ωB97M-V/SMD//B3LYP-D4 predicts that the aqueous oxidation of the Si-As bond of SiH2(OH)-AsH2 (a cluster model of arsenic-doped silicon) by H2O2 with F⁻ (1 mol dm⁻³ preassociated etchant, 3 further water molecules treated explicitly, oxidation in more than one elementary step) (remark: this method missed its lab check) has an electronic energy of the product complex relative to the separated reactants of -432.6 kJ/mol.
ωB97M-V/SMD//B3LYP-D4 gives the acid-hydrolytic rupture of the Si–N linkage of SiF3-NHSiH3 (a molecular model of silicon nitride) by H3O⁺ in aqueous media (1 extra explicit H2O, 1 M etchant, associative mechanism) (remark: this method missed its lab check; with so few waters the separated reactants lie too high, so the etchant seems too reactive) an electronic energy of the product complex relative to the separated reactants of -102.3 kJ/mol.
ωB97M-V/SMD//B3LYP-D4 gives Si–N bond cleavage by aqueous OH⁻ in the silicon nitride cluster model Si(OH)3-NHSiH3 (6 additional explicit H₂O, etchant at 1 mol L⁻¹, associative reaction path) (remark: this method missed its lab check) an electronic energy of the product complex relative to the separated reactants of -109.8 kJ/mol.
ωB97M-V/SMD//B3LYP-D4 predicts that the aqueous cleavage of the Zn-O bond of Zn(OH)(H2O)2-OSn(OH)3 (a cluster model of an oxide of In, Ga, Zn or Sn, such as IGZO or ITO) by H2O2 (keeping its O-O bond) (3 further explicit waters, etchant at 1 mol/L, a path on which the metal first binds the new group) (remark: this method missed its lab check; includes the metal's uptake of water; the metal may hold too few waters; forms with a further bridge, which can be much lower, were left out) has an electronic energy of the product complex relative to the separated reactants of -134.5 kJ/mol.